Relaxed structures from a DFT study of interstitial H in amorphous In-Ga-Zn oxide (In:Ga:Zn = 1:1:2)

They can include metastable forms and reference structures, such as a clean host or a free molecule. Learned potentials proposed many of the starting structures, and made any amorphous part.

A periodic cell (Ga18HIn18O90Zn36, charge -1), relaxed in r2SCAN:
163
Lattice="12.9094 0 0 0 12.9094 0 0 0 12.9094" pbc="T T T"
Ga 7.492 2.808 0.09
O 6.006 6.103 0.089
O 7.406 8.935 0.07
Ga 9.408 0.249 0.188
O 4.197 3.663 0.186
O 6.385 1.372 0.296
Ga 9.197 8.434 0.251
O 2.709 10.438 0.328
O 0.333 4.865 0.521
O 2.568 7.25 0.479
Zn 3.823 11.952 0.462
O 9.242 6.655 0.625
Ga 3.53 8.834 0.601
In 11.022 5.526 0.658
O 0.707 0.27 0.849
O 5.73 11.654 0.764
Ga 11.982 8.942 0.959
Zn 7.625 5.83 1.119
O 3.502 0.84 1.183
O 8.878 11.781 1.324
Zn 12.262 11.903 1.268
Zn 6.305 9.874 1.361
O 7.473 3.91 1.536
O 11.025 3.625 1.645
In 0.85 6.743 1.552
O 10.264 9.129 1.585
H 9.425 1.136 1.708
Zn 5.236 1.443 1.894
In 3.21 4.122 1.957
O 4.715 8.898 1.984
Ga 1.866 0.913 2.086
O 0.445 8.721 2.141
Zn 7.172 12.261 2.065
O 1.637 2.71 2.361
In 12.89 3.999 2.543
Zn 10.232 2.198 2.608
O 11.926 6.139 2.598
Zn 6.211 4.443 2.923
O 1.784 5.389 2.887
O 7.062 6.463 2.928
O 4.585 2.9 2.978
O 4.519 5.501 3.034
O 7.285 10.42 2.977
In 9.453 10.518 2.973
O 11.811 11.128 3.012
O 6.461 0.688 3.2
In 5.187 7.413 3.328
O 2.185 12.82 3.59
O 11.796 1.341 3.681
Zn 12.834 9.488 3.81
Zn 8.401 7.275 3.936
O 9.104 2.429 4.183
Ga 11.472 12.508 4.24
Ga 7.448 1.722 4.321
Zn 2.967 5.664 4.411
O 9.376 8.844 4.363
Zn 2.929 11.22 4.441
O 9.685 12.089 4.388
O 12.491 4.263 4.633
Zn 6.408 10.222 4.648
O 6.586 3.419 4.676
In 11.575 6.206 4.682
Ga 4.737 3.05 4.821
O 9.415 5.864 4.804
O 1.434 10.131 4.837
Zn 8.691 4.108 4.929
O 6.004 8.366 4.96
O 4.788 11.324 4.997
Zn 2.521 0.919 5.13
O 3.358 7.385 5.085
O 12.671 8.015 5.215
In 12.314 2.393 5.406
O 3.404 4.117 5.436
O 4.347 1.427 5.596
Zn 1.72 8.286 5.685
Ga 5.468 12.889 5.72
O 7.182 0.634 5.811
O 12.321 12.459 5.872
Zn 8.697 12.319 5.99
Ga 8.948 9.112 6.133
O 1.345 2.021 6.153
O 7.738 10.551 6.166
Zn 0.729 11.104 6.4
In 4.753 8.098 6.589
O 2.477 12.155 6.636
Zn 2.189 3.724 6.808
O 11.13 6.256 6.79
O 8.231 7.579 6.85
O 8.818 4.213 6.88
Ga 9.301 6.041 6.955
O 2.973 9.355 6.989
O 11.132 2.244 7.081
O 10.464 9.448 7.141
Zn 11.374 0.309 7.406
In 11.975 8.03 7.48
Ga 3.808 11.023 7.474
O 5.277 12.317 7.53
Zn 1.643 0.742 7.675
O 1.042 7.342 7.75
O 9.589 12.643 7.672
O 5.704 6.665 7.833
O 5.314 9.716 7.906
Zn 6.804 10.914 7.884
Ga 9.835 3.201 7.975
O 0.258 10.248 8.131
O 3.132 5.018 8.229
Zn 10.112 10.729 8.442
O 1.135 3.628 8.47
O 12.878 0.635 8.614
Zn 5.073 0.977 8.671
Zn 1.223 5.656 8.727
Zn 7.429 7.281 8.674
In 1.859 9.018 8.811
Ga 4.416 6.081 8.929
O 8.96 6.058 8.894
O 3.036 0.989 9.028
O 5.128 2.881 9.012
Zn 12.608 2.558 9.13
O 8.247 10.87 9.115
O 11.025 4.028 9.167
O 3.228 10.886 9.348
O 8.974 2.286 9.41
O 3.559 7.735 9.389
Zn 12.79 11.731 9.429
In 3.144 3.269 9.541
O 11.628 7.216 9.528
In 8.71 0.084 9.594
Ga 10.518 5.792 9.805
O 6.676 0.738 9.87
Zn 6.883 2.712 9.881
O 10.915 11.66 9.903
In 4.877 9.392 9.992
O 6.796 8.265 10.213
Ga 2.824 12.509 10.268
O 4.294 5.414 10.692
O 1.159 5.794 10.71
O 1.344 8.729 10.862
O 5.975 10.886 10.851
O 1.119 12.143 10.942
In 7.875 10.064 11.031
O 12.337 2.425 11.139
In 10.329 3.043 11.087
Zn 12.753 7.399 11.055
O 2.197 2.791 11.292
In 2.809 6.999 11.315
O 6.815 3.736 11.51
O 10.496 5.062 11.539
O 4.01 0.139 11.569
O 9.742 9.358 11.643
O 8.438 12.31 11.606
Zn 10.849 10.973 11.702
Zn 0.798 4.044 11.771
In 6.213 12.723 11.786
O 4.401 8.452 11.882
Zn 12.874 0.768 12.025
Zn 6.243 7.646 11.991
Zn 1.254 10.385 11.976
Ga 5.329 4.698 12.075
Zn 3.466 1.913 12.427
O 9.06 2.035 12.354
O 11.158 12.743 12.659
O 12.406 10.385 12.822
O 12.134 7.372 12.888

A periodic cell (Ga18HIn18O90Zn36, charge -1), relaxed in HSE06:
163
Lattice="12.9094 0 0 0 12.9094 0 0 0 12.9094" pbc="T T T"
Ga 7.484 2.803 0.07
O 6.036 6.107 0.074
O 7.414 8.93 0.061
Ga 9.405 0.25 0.183
O 4.192 3.693 0.189
Ga 9.2 8.43 0.243
O 6.361 1.382 0.26
O 2.719 10.441 0.337
O 0.337 4.881 0.522
O 2.555 7.274 0.463
Zn 3.83 11.965 0.455
O 9.27 6.655 0.629
Ga 3.535 8.838 0.595
In 11.041 5.523 0.66
O 5.736 11.659 0.755
O 0.692 0.285 0.873
Ga 11.976 8.938 0.966
Zn 7.65 5.818 1.1
O 3.495 0.85 1.177
Zn 6.314 9.881 1.346
O 8.883 11.797 1.337
Zn 12.26 11.899 1.277
O 7.465 3.904 1.511
In 0.858 6.748 1.549
O 10.255 9.138 1.577
H 9.415 1.156 1.692
O 11.053 3.641 1.662
Zn 5.234 1.453 1.881
In 3.227 4.131 1.964
O 4.737 8.872 1.96
Ga 1.868 0.926 2.089
O 0.431 8.708 2.147
Zn 7.168 12.256 2.069
O 1.647 2.726 2.348
In 0.005 4.02 2.54
Zn 10.243 2.208 2.61
O 11.951 6.132 2.608
Zn 6.224 4.431 2.918
O 1.814 5.401 2.865
O 7.106 6.454 2.92
O 4.599 2.921 2.974
O 4.542 5.52 3.042
O 7.287 10.416 2.971
In 9.447 10.519 2.969
O 11.808 11.125 3.022
O 6.469 0.711 3.172
In 5.256 7.405 3.29
O 2.195 12.832 3.588
O 11.785 1.329 3.703
Zn 12.833 9.476 3.818
Zn 8.479 7.234 3.915
O 9.091 2.432 4.17
Ga 7.445 1.719 4.313
Ga 11.465 12.495 4.252
Zn 2.992 5.676 4.406
O 9.372 8.847 4.356
Zn 2.919 11.216 4.427
O 9.685 12.065 4.394
O 12.532 4.26 4.632
Zn 6.402 10.213 4.643
O 6.585 3.415 4.68
In 11.602 6.181 4.692
Ga 4.741 3.053 4.818
O 9.459 5.83 4.801
O 1.428 10.124 4.846
Zn 8.682 4.09 4.963
O 5.936 8.374 4.95
O 4.787 11.337 4.967
Zn 2.524 0.909 5.145
O 3.304 7.36 5.169
O 12.648 7.999 5.229
In 12.314 2.397 5.396
O 3.408 4.114 5.43
O 4.354 1.43 5.58
Zn 1.69 8.283 5.718
Ga 5.456 12.885 5.715
O 7.173 0.614 5.785
O 12.305 12.44 5.882
Zn 8.69 12.305 5.99
O 1.332 2.019 6.147
Ga 8.955 9.092 6.127
O 7.742 10.526 6.166
Zn 0.732 11.105 6.408
In 4.714 8.103 6.588
O 2.476 12.169 6.639
Zn 2.179 3.724 6.789
O 11.136 6.226 6.798
O 8.242 7.553 6.83
O 8.81 4.209 6.905
O 11.094 2.243 7.027
Ga 9.312 6.026 6.967
O 2.957 9.379 7.011
O 10.453 9.41 7.169
Zn 11.361 0.326 7.397
In 11.952 7.995 7.496
Ga 3.793 11.032 7.492
O 5.267 12.312 7.519
Zn 1.624 0.749 7.68
O 9.581 12.633 7.679
O 5.676 6.683 7.829
O 1.019 7.362 7.776
O 5.296 9.714 7.906
Zn 6.797 10.891 7.87
Ga 9.837 3.184 7.978
O 0.272 10.275 8.149
O 3.135 5.016 8.246
Zn 10.098 10.722 8.448
O 1.146 3.627 8.465
O 12.858 0.655 8.617
Zn 5.066 0.966 8.673
Zn 1.239 5.663 8.737
Zn 7.416 7.264 8.657
In 1.846 9.034 8.819
Ga 4.404 6.098 8.937
O 8.962 6.058 8.899
O 3.025 0.986 9.031
O 5.115 2.873 9.002
O 8.232 10.873 9.118
Zn 12.631 2.567 9.167
O 11.02 4.01 9.174
O 8.988 2.264 9.411
O 3.546 7.752 9.39
O 3.236 10.898 9.362
Zn 12.785 11.75 9.438
In 3.142 3.259 9.52
O 11.616 7.195 9.54
In 8.698 0.076 9.591
Ga 10.508 5.776 9.818
O 6.674 0.734 9.867
Zn 6.868 2.709 9.874
O 10.916 11.648 9.904
In 4.879 9.396 9.986
O 6.793 8.27 10.197
Ga 2.822 12.514 10.277
O 4.312 5.462 10.703
O 1.175 5.811 10.715
O 1.341 8.739 10.861
O 5.979 10.874 10.863
O 1.123 12.149 10.95
In 7.871 10.053 11.02
In 10.33 3.034 11.088
Zn 12.756 7.403 11.057
O 12.333 2.431 11.16
O 2.224 2.817 11.28
In 2.811 7.021 11.31
O 6.801 3.735 11.499
O 10.49 5.043 11.546
O 4.016 0.144 11.564
O 9.728 9.36 11.639
O 8.434 12.316 11.6
Zn 10.849 10.969 11.703
Zn 0.826 4.064 11.777
In 6.217 12.715 11.778
O 4.398 8.465 11.872
Zn 6.235 7.658 11.981
Zn 1.254 10.389 11.99
Zn 12.856 0.771 12.051
Ga 5.331 4.713 12.073
O 9.059 2.039 12.348
Zn 3.486 1.93 12.423
O 11.15 12.737 12.665
O 12.403 10.38 12.834
O 12.132 7.374 12.894

A periodic cell (Ga18In18O90Zn36), relaxed in r2SCAN:
162
Lattice="12.9094 0 0 0 12.9094 0 0 0 12.9094" pbc="T T T"
Ga 9.424 0.198 0.036
O 7.409 8.932 0.037
Ga 7.488 2.775 0.149
O 6.046 6.069 0.068
O 4.226 3.631 0.183
Ga 9.193 8.427 0.227
O 2.721 10.419 0.332
O 6.431 1.302 0.362
O 0.3 4.867 0.5
O 2.557 7.243 0.478
Zn 3.828 11.934 0.468
In 11.014 5.512 0.647
Ga 3.541 8.814 0.596
O 9.261 6.684 0.728
O 5.751 11.639 0.742
O 0.695 0.267 0.847
Ga 11.958 8.955 0.949
Zn 7.634 5.819 1.14
O 3.495 0.817 1.18
Zn 6.316 9.867 1.337
Zn 12.268 11.886 1.254
In 0.828 6.741 1.539
O 10.221 9.318 1.481
O 11.046 3.526 1.563
O 7.486 3.895 1.576
O 9.04 12.488 1.694
Zn 5.192 1.452 1.91
In 3.213 4.133 1.933
O 4.739 8.897 1.968
Zn 7.13 12.371 2.014
Ga 1.859 0.9 2.083
O 0.388 8.7 2.151
O 1.648 2.705 2.317
In 12.907 3.983 2.514
O 11.9 6.087 2.583
Zn 10.302 2.349 2.771
Zn 6.192 4.454 2.933
O 1.766 5.382 2.868
O 7.046 6.44 2.943
O 7.359 10.522 2.88
O 4.579 2.924 2.984
O 4.498 5.515 3.004
In 9.487 10.606 2.991
O 11.819 11.133 3.011
O 6.318 0.652 3.288
In 5.176 7.415 3.33
O 2.165 12.812 3.592
O 11.778 1.341 3.701
Zn 12.818 9.467 3.827
Zn 8.41 7.247 3.929
O 9.024 2.392 4.125
Ga 7.371 1.701 4.328
O 9.363 8.844 4.311
Ga 11.517 12.498 4.266
Zn 2.956 5.67 4.387
Zn 2.932 11.198 4.411
O 9.763 12.03 4.501
O 12.44 4.206 4.587
Zn 6.45 10.247 4.559
O 6.569 3.419 4.696
In 11.564 6.162 4.674
Ga 4.711 3.053 4.829
O 9.398 5.808 4.796
O 1.427 10.124 4.83
O 6.019 8.409 4.921
O 4.798 11.309 4.935
Zn 8.601 4.074 4.958
O 3.377 7.396 5.046
Zn 2.529 0.884 5.145
O 12.677 7.972 5.205
In 12.356 2.367 5.445
O 3.396 4.14 5.434
O 4.346 1.429 5.609
Zn 1.728 8.278 5.671
Ga 5.459 12.874 5.667
O 7.175 0.63 5.832
O 12.394 12.514 5.881
Zn 8.68 12.322 6.014
Ga 8.953 9.095 6.092
O 7.741 10.537 6.126
O 1.383 2.024 6.168
Zn 0.752 11.098 6.405
In 4.77 8.11 6.556
O 2.491 12.15 6.634
Zn 2.21 3.73 6.828
O 11.129 6.209 6.777
O 8.242 7.555 6.812
O 8.816 4.165 6.897
Ga 9.299 6.004 6.94
O 2.972 9.342 6.98
O 11.137 2.235 7.099
O 10.473 9.414 7.107
Zn 11.393 0.3 7.419
In 11.969 7.984 7.468
Ga 3.809 11.011 7.473
O 5.279 12.299 7.493
Zn 1.654 0.736 7.686
O 1.039 7.319 7.749
O 9.609 12.636 7.672
O 5.694 6.657 7.795
Zn 6.8 10.895 7.836
O 5.313 9.701 7.898
Ga 9.841 3.178 8.01
O 0.266 10.243 8.127
O 3.14 4.994 8.239
Zn 10.129 10.701 8.402
O 1.136 3.619 8.483
O 12.891 0.631 8.632
Zn 5.088 0.961 8.627
Zn 7.421 7.256 8.631
Zn 1.22 5.638 8.736
In 1.857 8.995 8.8
O 8.951 6.039 8.876
Ga 4.424 6.072 8.915
O 3.055 0.978 9.029
O 5.147 2.854 9.017
Zn 12.61 2.554 9.148
O 8.252 10.845 9.072
O 11.019 4.012 9.201
O 3.231 10.872 9.345
O 3.557 7.714 9.385
Zn 12.804 11.72 9.421
O 9.001 2.246 9.477
In 3.16 3.251 9.547
O 11.62 7.183 9.529
In 8.71 0.036 9.571
Ga 10.494 5.774 9.813
O 6.69 0.702 9.867
Zn 6.887 2.678 9.891
O 10.915 11.63 9.875
In 4.867 9.37 9.979
O 6.783 8.223 10.185
Ga 2.836 12.496 10.261
O 4.321 5.394 10.683
O 1.159 5.782 10.719
O 5.983 10.856 10.83
O 1.347 8.709 10.854
O 1.131 12.132 10.94
In 7.869 9.993 10.96
In 10.327 3.021 11.138
Zn 12.751 7.39 11.053
O 12.333 2.412 11.157
O 2.196 2.778 11.292
In 2.816 6.978 11.31
O 6.839 3.665 11.543
O 4.014 0.123 11.573
O 10.415 5.052 11.56
O 9.74 9.315 11.594
Zn 10.914 10.884 11.639
O 8.418 12.238 11.614
Zn 0.796 4.03 11.763
In 6.19 12.696 11.766
O 4.406 8.427 11.877
Zn 12.902 0.745 12.003
Zn 6.24 7.62 11.976
Zn 1.284 10.364 11.959
Ga 5.354 4.667 12.063
Zn 3.449 1.896 12.43
O 9.137 2.026 12.554
O 11.171 12.69 12.607
O 12.438 10.37 12.802
O 12.096 7.38 12.885

A periodic cell (Ga18HIn18O90Zn36, charge -1), relaxed in r2SCAN:
163
Lattice="12.9094 0 0 0 12.9094 0 0 0 12.9094" pbc="T T T"
O 7.322 9.026 0.047
O 5.97 6.113 0.135
Ga 7.497 2.818 0.164
Ga 9.09 8.55 0.248
In 10.864 5.752 0.32
O 6.46 1.326 0.424
O 2.703 10.503 0.4
O 4.292 3.493 0.51
Zn 3.8 12.036 0.516
O 2.494 7.401 0.62
Ga 3.544 8.912 0.676
O 0.571 0.238 0.783
O 5.717 11.73 0.757
O 1.372 4.761 0.873
O 9.178 6.838 0.854
Ga 11.932 8.899 0.927
Zn 7.578 5.877 1.15
O 3.361 0.893 1.233
Zn 12.199 11.814 1.267
O 10.199 9.429 1.43
Zn 6.285 9.99 1.384
O 7.44 3.963 1.589
O 9.075 0.005 1.77
In 0.903 6.613 1.777
Zn 5.025 1.796 1.911
H 10.922 2.599 1.894
O 4.76 8.952 2.033
Zn 7.058 12.65 1.998
Ga 1.674 0.857 2.062
In 12.454 3.666 2.14
In 2.881 4.124 2.159
O 0.178 8.495 2.248
O 11.828 5.73 2.29
O 1.267 2.588 2.602
Zn 10.11 1.374 2.795
O 7.373 10.761 2.846
Zn 6.257 4.602 3.037
O 6.97 6.495 2.974
In 9.463 10.584 3.04
O 11.807 11.024 3.031
O 4.418 5.417 3.06
O 6.244 0.994 3.204
O 3.886 2.699 3.388
In 5.078 7.413 3.369
O 1.496 5.496 3.469
O 2.042 12.88 3.626
O 11.801 1.079 3.843
Zn 12.871 9.473 3.849
Zn 8.371 7.226 3.978
O 9.035 2.309 4.061
O 9.308 8.871 4.287
Ga 7.316 1.898 4.375
O 11.748 3.994 4.397
Ga 11.591 12.268 4.405
Zn 2.638 1.54 4.528
Zn 6.438 10.339 4.526
O 9.755 12.059 4.477
Zn 2.975 5.653 4.612
O 9.58 5.878 4.631
In 11.758 6.147 4.57
Zn 2.908 11.44 4.573
O 6.431 3.524 4.668
Zn 9.661 3.943 4.728
O 1.512 10.11 4.786
O 6.046 8.488 4.889
O 4.844 11.442 4.884
Ga 4.695 3.143 5.038
O 3.522 7.432 5.019
O 12.803 7.93 5.179
In 12.381 2.326 5.404
Zn 1.855 8.307 5.569
Ga 5.399 0.051 5.751
O 7.139 0.688 5.788
O 4.276 1.502 5.814
O 3.558 4.316 5.807
O 1.45 2.099 5.997
O 12.349 12.148 6.018
Zn 8.66 12.397 5.998
Ga 8.914 9.101 6.078
O 7.746 10.583 6.124
Zn 0.844 10.918 6.476
O 8.186 7.499 6.642
In 4.881 8.088 6.574
O 2.572 11.946 6.631
O 9.171 4.093 6.657
Ga 9.345 5.981 6.749
O 11.184 6.25 6.685
Zn 2.218 3.716 6.952
O 3.021 9.21 7.029
O 10.418 9.382 7.112
O 11.36 2.201 7.251
Zn 1.878 0.69 7.385
Zn 11.471 0.206 7.463
In 11.989 7.989 7.484
Ga 3.854 10.929 7.542
O 5.297 12.297 7.547
O 9.628 12.685 7.662
Zn 6.811 10.948 7.835
O 5.639 6.609 7.885
O 0.991 7.16 7.874
O 5.359 9.686 7.936
Ga 9.956 3.209 8.038
O 0.272 9.995 8.119
O 0.256 0.377 8.415
Zn 10.105 10.716 8.382
O 1.116 3.504 8.525
O 3.071 4.977 8.467
Zn 7.392 7.217 8.581
Zn 5.093 1.001 8.655
O 8.873 5.996 8.651
In 1.893 8.824 8.814
Zn 1.134 5.511 8.876
O 3.063 0.965 8.992
Zn 12.682 2.248 9.025
O 5.124 2.899 9.067
Ga 4.395 6.034 9.07
O 8.253 10.945 9.084
O 11.029 4.135 9.264
Zn 12.904 11.577 9.341
O 8.912 2.338 9.37
O 3.247 10.841 9.381
In 8.684 0.168 9.541
O 11.467 7.274 9.527
O 3.585 7.689 9.523
In 3.121 3.17 9.626
Ga 10.332 5.848 9.724
O 11.037 11.518 9.832
O 6.664 0.767 9.897
Zn 6.913 2.771 9.896
In 4.859 9.377 10.041
O 6.791 8.228 10.19
Ga 2.828 12.499 10.242
O 11.949 1.788 10.728
O 1.091 5.826 10.844
O 5.956 10.913 10.832
O 4.249 5.393 10.883
Zn 12.715 7.457 10.946
O 1.356 8.698 10.882
In 7.833 10.055 10.936
O 1.145 12.058 10.919
In 10.534 3.204 11.236
O 2.08 2.808 11.361
O 9.887 5.248 11.429
In 2.779 6.992 11.473
O 3.96 0.187 11.589
O 6.719 3.669 11.607
O 9.675 9.329 11.582
Zn 10.916 10.84 11.612
O 8.396 12.327 11.613
In 6.153 12.77 11.778
Zn 12.783 0.555 11.889
Zn 0.851 4.199 11.998
Zn 6.21 7.633 11.995
O 4.388 8.48 11.958
Zn 1.314 10.346 11.979
Ga 5.261 4.622 12.267
Zn 3.334 1.945 12.489
O 9.161 2.155 12.508
O 11.077 12.547 12.667
O 11.92 3.952 12.802
O 12.112 7.374 12.801
O 12.459 10.313 12.815
Ga 9.41 0.333 12.89

A periodic cell (Ga18HIn18O90Zn36, charge -1), relaxed in HSE06:
163
Lattice="12.9094 0 0 0 12.9094 0 0 0 12.9094" pbc="T T T"
Ga 7.494 2.828 0.137
O 6.002 6.115 0.124
O 7.329 9.024 0.054
In 10.889 5.77 0.346
Ga 9.093 8.551 0.253
O 6.458 1.339 0.393
O 2.715 10.505 0.403
O 4.301 3.516 0.506
Zn 3.812 12.04 0.514
O 2.491 7.416 0.611
Ga 3.549 8.915 0.678
O 0.557 0.246 0.797
O 9.193 6.838 0.842
O 5.731 11.741 0.763
O 1.403 4.78 0.885
Ga 11.937 8.899 0.929
O 3.362 0.9 1.222
Zn 7.593 5.881 1.159
Zn 12.189 11.816 1.264
O 10.203 9.42 1.441
Zn 6.293 9.997 1.385
O 7.438 3.962 1.569
O 9.072 0.067 1.736
In 0.939 6.615 1.805
Zn 5.03 1.787 1.907
H 10.949 2.651 1.908
O 4.773 8.936 2.026
Zn 7.085 12.655 1.995
Ga 1.679 0.865 2.051
In 12.486 3.691 2.16
In 2.905 4.135 2.157
O 0.194 8.489 2.233
O 11.863 5.739 2.307
O 1.278 2.595 2.591
Zn 10.102 1.403 2.791
O 7.396 10.752 2.845
Zn 6.274 4.603 3.039
O 6.977 6.497 2.985
O 11.803 11.022 3.035
O 4.441 5.429 3.059
In 9.469 10.533 3.067
O 6.262 1.003 3.187
O 3.891 2.713 3.383
In 5.093 7.414 3.368
O 1.557 5.483 3.451
O 2.057 12.893 3.611
Zn 12.884 9.463 3.834
O 11.777 1.085 3.873
Zn 8.351 7.206 4.044
O 9.028 2.322 4.068
O 9.311 8.853 4.314
Ga 7.315 1.897 4.375
O 11.771 4.012 4.426
Ga 11.572 12.268 4.4
Zn 2.624 1.562 4.515
Zn 6.44 10.333 4.523
O 9.742 12.039 4.46
Zn 3.021 5.651 4.612
O 9.596 5.873 4.636
In 11.74 6.156 4.589
Zn 2.904 11.445 4.562
O 6.428 3.516 4.668
Zn 9.669 3.943 4.748
O 1.516 10.104 4.778
O 6.035 8.484 4.894
O 4.848 11.445 4.86
Ga 4.696 3.136 5.038
O 3.532 7.435 5.02
O 12.809 7.906 5.155
In 12.364 2.332 5.415
Zn 1.858 8.306 5.557
Ga 5.391 0.043 5.741
O 7.132 0.671 5.771
O 4.275 1.494 5.794
O 3.556 4.299 5.81
O 1.427 2.095 5.99
O 12.316 12.117 6.014
Zn 8.657 12.383 5.99
Ga 8.923 9.087 6.1
O 7.753 10.563 6.129
Zn 0.835 10.912 6.461
O 8.185 7.478 6.627
In 4.871 8.092 6.572
O 2.565 11.936 6.628
O 9.169 4.104 6.668
O 11.178 6.266 6.694
Ga 9.35 5.977 6.773
Zn 2.201 3.71 6.938
O 3.02 9.204 7.032
O 11.336 2.192 7.246
O 10.405 9.351 7.155
Zn 1.859 0.675 7.38
Zn 11.452 0.195 7.455
In 11.981 7.977 7.521
Ga 3.841 10.924 7.547
O 5.284 12.286 7.528
O 9.611 12.66 7.67
Zn 6.797 10.928 7.82
O 5.612 6.618 7.884
O 0.977 7.158 7.888
O 5.343 9.679 7.938
Ga 9.917 3.182 8.041
O 0.29 9.977 8.105
O 0.237 0.371 8.406
Zn 10.08 10.711 8.406
O 1.112 3.5 8.518
O 3.067 4.973 8.481
Zn 5.066 0.989 8.645
Zn 7.369 7.199 8.583
O 8.87 6.009 8.666
In 1.893 8.811 8.807
Zn 1.144 5.51 8.891
O 3.044 0.954 8.99
Zn 12.667 2.241 9.016
O 5.091 2.894 9.04
Ga 4.379 6.044 9.078
O 8.223 10.946 9.092
O 8.816 2.297 9.276
O 10.97 4.096 9.287
Zn 0.014 11.56 9.33
O 3.259 10.845 9.384
In 8.607 0.171 9.507
O 11.467 7.238 9.538
O 3.58 7.704 9.525
In 3.105 3.155 9.602
Ga 10.319 5.828 9.742
O 11.077 11.465 9.826
O 6.609 0.755 9.9
Zn 6.876 2.773 9.866
In 4.859 9.382 10.041
O 6.784 8.237 10.186
Ga 2.833 12.495 10.247
O 11.98 1.818 10.751
O 4.268 5.446 10.894
O 1.111 5.839 10.853
O 1.356 8.705 10.87
In 7.823 10.048 10.937
O 5.955 10.898 10.864
O 1.154 12.052 10.916
Zn 12.722 7.455 10.95
In 10.598 3.229 11.298
O 2.122 2.833 11.357
O 9.924 5.246 11.457
In 2.782 7.013 11.472
O 3.964 0.182 11.587
O 6.703 3.67 11.585
O 9.654 9.347 11.593
Zn 10.914 10.842 11.612
O 8.395 12.363 11.581
In 6.152 12.765 11.78
Zn 12.783 0.538 11.889
Zn 0.897 4.217 12.015
Zn 6.2 7.649 12
O 4.383 8.491 11.954
Zn 1.315 10.344 11.989
Ga 5.268 4.64 12.262
Zn 3.371 1.957 12.482
O 9.169 2.182 12.479
O 11.068 12.552 12.658
O 11.953 3.983 12.833
O 12.088 7.393 12.791
O 12.457 10.316 12.825
Ga 9.409 0.359 12.859
